DFT results

Compound; Symmetry; Theory; Heat of formation [eV per atom]
BaPbTiO4; I4mm; GGA-PBEsol; -2.54